Calculated properties

When In2AlN3 (space group Immm) (on the lattice of Sc2AlN3) is calculated with AM05, the computed electronic band gap is 1.43 eV.